| Formula | Symmetry | Case | Functional | Remark | Result |
|---|---|---|---|---|---|
| reaction Ti(N(CH3)2)3(Cp)* → Ti(CH3NCH2)(N(CH3)2)2(Cp)* + H* on Si-terminated C54-TiSi2(111) | - | - | harmonic transition-state theory on rev-vdW-DF2 | this method missed its lab check on barriers; the barrier may be too low, as DFT didn't follow the whole path | 200 °C forward rate constant, log10(k/s⁻¹) 2.3; 300 °C forward rate constant, log10(k/s⁻¹) 4.1; 400 °C forward rate constant, log10(k/s⁻¹) 5.4; log10 kb (s⁻¹ per site, unit coverages) at 300 °C 5.4; log10 of the reactive sticking probability at 300 °C -6.2 |
| Pt₂Al₃ as a non-crystalline solid | - | melt-quench model | PBEsol | a learned potential made the glass | min. Pt–Pt NN distance 2.69 Å; closest Pt···Al contact 2.36 Å; min. Al–Al NN distance 2.58 Å |
| bare Mo(110) | - | reaction Hf(NMe2)4 → Hf(NMe2)3* + NMe2* (Hf(NMe2)4 = tetrakis(dimethylamido)hafnium) at a full inhibitor layer of acetylacetone (enol) (bound by Hacac → C5H7O2* + ½ H2; 3.3 per nm²), 1.54 nm² cell, gas at 10 Pa | transition-state theory on rev-vdW-DF2//r²SCAN+rVV10 | not checked against measurements; from a constrained structure, not a true saddle; the final products' energy is unknown; the inhibitors move aside, over an unknown barrier; with estimated vibrations | log10 of the net rate per site in s⁻¹ at 150 °C, ignoring competing reactions -58.4; log10 of the net rate per site in s⁻¹ at 250 °C, ignoring competing reactions -48.5; log10 of the net rate per site in s⁻¹ at 350 °C, ignoring competing reactions -41.7 |
| MeOH adsorbed on bare β-Mo2N(001) | - | associative (non-dissociative) adsorption at 0.69 nm⁻² | rev-vdW-DF2 | the surface is metastable, as it has a lower form | min. d(O–Mo), adsorbate O to surface Mo 2.25 Å |
| gas-phase dissociative ionization e⁻ + iPrCp → C8H10 (SMILES CC(C)C1=CC=C[C]1) + H⁺ + 2 e⁻ | - | parent molecule: isopropylcyclopentadienyl radical | B2GP-PLYP-D3(BJ)//ωB97X-D3(BJ) | not checked against measurements | thermochemical reaction threshold ΔE(0 K) 18.39 eV |
| gas-phase reaction HfCp2Cl2 → HfCp2Cl + Cl | - | - | r²SCAN+rVV10//PBE0-D3(BJ) | not checked against measurements | enthalpy of reaction at 298 K 447.7 kJ/mol |
| dissociative electron attachment to gas-phase NbO(OH)₂ yielding O⁻ and Nb(OH)₂ | - | - | B2GP-PLYP-D3(BJ)//ωB97X-D3(BJ) | not checked against measurements | thermochemical reaction threshold ΔE(0 K) 6.04 eV |
| Ta,N-codoped t-ZrO₂ (P42/nmc) with 3.12% Ta on the cation sublattice and 1.56% N on the anion sublattice | - | fully relaxed, single Zr₃₁TaO₆₃N SQS | LDA | not checked against measurements | mean electronic dielectric constant 5.68 |
| diamond cubic Si | Fd3̄m | vanadium at an interstitial site, charge +2, spin 3/2, about Td symmetry, nucleus: V with 10 Si at 2.47 to 2.76 Å, part of the defect and with the most spin | PBEsol on HSE06 geometries | transition-metal guests' couplings missed their lab check; the orbital term is left out, and may be large | A_iso(⁵¹V) -44.5 MHz; axial anisotropy (A∥ − A_iso)/2 of the ⁵¹V hyperfine tensor 0.00 MHz |
| gaseous InF3(C2H4)⁻ | - | doublet, anion of: (ethylene)trifluoroindium | ωB97X-D3(BJ) | - | zero-point energy 1.505 eV |
| alpha-Al₂O₃ | R3̄c | ruthenium at an interstitial site (Ruᵢ), most favourable atomic arrangement for each defect charge | HSE06 | the supercell may bias an open shell's anisotropy; not checked against measurements | hydrostatic strain-induced shift in formation energy for charge state q = +3 at ΔV/V = -1.5%, with EF at the valence band maximum 467 meV; hydrostatic strain-induced shift in formation energy for charge state q = +3 at ΔV/V = +1.5%, with EF at the valence band maximum -451 meV; change in defect formation energy at -2% biaxial strain in the (001) plane for charge state +3, with the Fermi level at the VBM 694 meV; change in defect formation energy at +2% biaxial strain in the (001) plane for charge state +3, with the Fermi level at the VBM -35 meV; E_form(ε = -1%) − E_form(ε = 0), uniaxial σ ∥ [100], q = +3, EF = EV, lowest-energy orientation 117 meV; E_form(ε = +1%) − E_form(ε = 0), uniaxial σ ∥ [100], q = +3, EF = EV, lowest-energy orientation 0 meV |
| the Σ21 (111) twist grain boundary in fcc Al | - | - | r2SCAN | - | minimum Al-Al internuclear distance 2.65 Å |
| wurtzite Al0.67Sc0.33N with Zn on 6.25% of the cation sites and compensating vacancies on 2.08% of the N sites | - | stress-free, one quasi-random Al29Sc16Zn3N47 cell | r2SCAN | - | √(C33^D/ρ) 8.47 km s⁻¹ |
| InGaZnO₄ in the R3m structure with 11.1% Ce occupancy of the Ga positions (dopant density 1.4×10²¹ cm⁻³) | - | crystal with separate Ga and Zn layers, neutral dopants in a periodic supercell, undoped r2SCAN lattice parameters, without SOC | TASK on r²SCAN geometries | the same calculation in HSE06 missed its lab check; dopant states pin the Fermi level, so the carrier count is an estimate | theoretical doped-minus-undoped band gap difference using the host-like band edges 0.072 eV |
| free pair of neutral neon and thallium atoms | - | lowest-lying state found, rV(r)/(Z_1Z_2) in atomic units | scalar-relativistic r²SCAN | not checked against measurements | Coulomb screening function at an internuclear distance of 0.6 Å 0.0360; Coulomb screening function at an internuclear distance of 0.7 Å 0.0247; Coulomb screening function at an internuclear distance of 0.8 Å 0.0174 |
| gaseous Mo(MeCp)(CO)(NO) | - | name: carbonyl(methylcyclopentadienyl)(nitrosyl)molybdenum | ωB97M-V//ωB97X-D3(BJ) | - | Mo(4d) character of the hole left by vertical ionisation 70 %; C(2p) character of the hole left by vertical ionisation 17 %; O(2p) character of the hole left by vertical ionisation 9 %; RMS radius of the vertically ionized orbital 1.7 Å |
| removal of one bromine atom from an isolated MnBr(CO)₂ molecule to leave Mn(CO)₂ | - | - | B2GP-PLYP-D3(BJ)//ωB97X-D3(BJ) | not checked against measurements; spin-contaminated | bond strength (BDE, 0 K) 3.33 eV |
| bare Pnma-NiSi(010) (shortest cell edge along b) | - | surface Ni atom (bonded to H and 4 Si, and to Si of the adsorbate; 0.2 Å above the adsorbate-free surface's top heavy atom) beside intact adsorbed SiH4, θ = 0.89 nm⁻² | r²SCAN ΔSCF on r²SCAN+rVV10 geometries | its lab check passed, but had no case like this; the thin slab distorts; the surface is metastable, as it has a lower form; at best metastable, as a reacted form is lower | ΔEB(Ni 2p3/2) relative to the substrate line -0.33 eV; Ni 2p3/2 CLS in the initial-state approximation, relative to the substrate peak -0.34 eV; core-hole screening contribution to the Ni 2p3/2 BE shift relative to the substrate signal 0.01 eV |
| amorphous SiO₂ with 4.1×10¹⁴ OH/cm² | - | tetrakis(dimethylamido)hafnium adsorbed on a full inhibitor layer of 2,2,6,6-tetramethyl-3,5-heptanedione (enol) (bound by Hthd + OH* → C11H19O2* + H2O; 1.4 per nm²), less one molecule per cell,, 1.45 nm² of surface per supercell | transition-state theory on rev-vdW-DF2//r²SCAN+rVV10 | not checked against measurements; one patch of a glass that a learned potential made; the slab has a lower form; with estimated vibrations | log10[k_des,mol (s⁻¹)] at 150 °C 12.2 |
| 2H-WS2 | P63/mmc | interstitial H next to interstitial H, 2H polytype, at the measured lattice, charge 0, C2h symmetry | PBEsol | - | H-H bond distance at the defect site 0.779 Å |
| pristine (100) facet of Cu | - | ordered monolayer of the thiol C6H6S (R-SH → RS* + ½ H2, R = phenyl) | r²SCAN+rVV10 on rev-vdW-DF2 geometries | not checked against measurements; without the metal adatoms that real thiolates bind; a small difference, which magnifies errors | grafting energy per additional molecule between grafting densities of 3.94 and 4.51 nm⁻² (negative = favourable) -2.1 eV; grafting energy per additional molecule between grafting densities of 4.51 and 5.26 nm⁻² (negative = favourable) -1.8 eV |
| gaseous ZnMe2(NCMe)⁺ | - | doublet, cation of: (acetonitrile)dimethylzinc | ωB97X-D3(BJ) | - | max. Hirshfeld spin population per Me ligand 0.68; Hirshfeld spin population on the acetonitrile ligand 0.01 |
| SiHCl3 adsorbed on W(110), with half a layer of O in threefold hollows (2×1) | - | coverage 0.88 per nm², intact | r²SCAN+rVV10 | at best metastable, as a reacted form is lower in r2SCAN+rVV10 | E_def(surface) 0.00 eV; adsorbate preparation energy 0.01 eV; interaction energy between the distorted adsorbate and distorted surface -0.52 eV; nonlocal dispersion contribution to the adsorption energy -0.37 eV; change in zero-point energy upon adsorption 0.01 eV; highest-frequency harmonic mode of the adsorbate 2324 cm^-1 |
| InAs | P6₃mc | (0001) I2 intrinsic stacking fault | PBEsol on r²SCAN geometries | - | fault energy per unit area -32.0 mJ/m² |